Simulation summary

With r2SCAN+U, we obtain for Zn<sub>2</sub>CoF<sub>6</sub> in P4<sub>2</sub>/mnm, tetragonal a ρ<sub>calc</sub> of 4.84 g/cc and a ΔE vs. competing phases of 1 meV per atom.
Calculations on Na<sub>6</sub>Cd<sub>2</sub>O<sub>2</sub>(O<sub>2</sub>)<sub>3</sub> in R3m, rhombohedral with r2SCAN+rVV10 yield a ρ<sub>calc</sub> of 4.03 g/cc, a ΔE vs. competing phases of 52 meV per atom and a cohesive energy of 3.22 eV/atom.
Calculations on Fe<sub>2</sub>AuAs in P4/mmm, tetragonal with r2SCAN+rVV10 yield a ρ<sub>calc</sub> of 10.89 g/cc, a ΔE vs. competing phases of 271 meV per atom, a cohesive energy of 3.98 eV/atom and a DOS at the Fermi level of 0.54 per eV per atom.
Calculations on Li<sub>4</sub>ZnBeO<sub>4</sub> in I-42m, tetragonal with r2SCAN meta-GGA yield a ρ<sub>calc</sub> of 3.30 g/cc, a ΔE vs. competing phases of 200 meV per atom and a cohesive energy of 4.22 eV/atom.
Calculations on Au<sub>2</sub>IrO<sub>3</sub> in C2/m, monoclinic with r2SCAN meta-GGA yield a ρ<sub>calc</sub> of 12.76 g/cc, a ΔE vs. competing phases of 266 meV per atom, a cohesive energy of 4.00 eV/atom and a DOS at the Fermi level of 0.40 per eV per atom.
Calculations on LaIr<sub>2</sub>Al<sub>3</sub> in Cmcm, orthorhombic with r2SCAN meta-GGA yield a ρ<sub>calc</sub> of 9.06 g/cc, a ΔE vs. competing phases of 11 meV per atom, a cohesive energy of 5.75 eV/atom and a DOS at the Fermi level of 0.41 per eV per atom.
With r2SCAN+rVV10, we obtain for IrMo<sub>3</sub>Te<sub>5</sub> in P31m, trigonal a ρ<sub>calc</sub> of 7.62 g/cc, a ΔE vs. competing phases of 359 meV per atom, a cohesive energy of 4.19 eV/atom and a DOS at the Fermi level of 0.55 per eV per atom.
With r2SCAN+U+rVV10, we obtain for O1-NiO<sub>2</sub> a ρ<sub>calc</sub> of 5.21 g/cc.
With r2SCAN meta-GGA, we obtain for TlOsO<sub>3</sub> in P1, triclinic a ρ<sub>calc</sub> of 10.53 g/cc, a ΔE vs. competing phases of -9 meV per atom, a cohesive energy of 4.81 eV/atom and a DOS at the Fermi level of 0.08 per eV per atom.
Calculations on Mo3Fe2 in P4/m with r2SCAN meta-GGA yield a ρ<sub>calc</sub> of 9.27 g/cc, a ΔE vs. competing phases of 373 meV per atom, a cohesive energy of 4.87 eV/atom and a DOS at the Fermi level of 0.71 per eV per atom.
With r2SCAN+U, we obtain for SrFe5OsO11 in P-3m1 a ρ<sub>calc</sub> of 6.10 g/cc and a ΔE vs. competing phases of 27 meV per atom.
With r2SCAN meta-GGA, we obtain for WMnCo<sub>2</sub> in Fm-3m, cubic a ρ<sub>calc</sub> of 11.69 g/cc, a ΔE vs. competing phases of 42 meV per atom, a cohesive energy of 5.23 eV/atom and a DOS at the Fermi level of 0.27 per eV per atom.
With r2SCAN+rVV10, we obtain for Al<sub>3</sub>CO<sub>2</sub> in P1, triclinic a ρ<sub>calc</sub> of 3.32 g/cc, a ΔE vs. competing phases of 122 meV per atom and a cohesive energy of 5.94 eV/atom.
Calculations on MnCo<sub>2</sub>Pt in Fm-3m, cubic with r2SCAN meta-GGA yield a ρ<sub>calc</sub> of 11.77 g/cc, a ΔE vs. competing phases of 222 meV per atom, a cohesive energy of 4.75 eV/atom and a DOS at the Fermi level of 0.62 per eV per atom.
With r2SCAN meta-GGA, we obtain for ThFe2B2 in Fddd a ρ<sub>calc</sub> of 9.54 g/cc, a ΔE vs. competing phases of 80 meV per atom, a cohesive energy of 5.79 eV/atom and a DOS at the Fermi level of 0.35 per eV per atom.
Calculations on BaBe<sub>2</sub>(BO<sub>3</sub>)F<sub>3</sub> in P6<sub>3</sub>, hexagonal with r2SCAN+rVV10 yield a ρ<sub>calc</sub> of 3.91 g/cc, a ΔE vs. competing phases of 2 meV per atom and a cohesive energy of 6.16 eV/atom.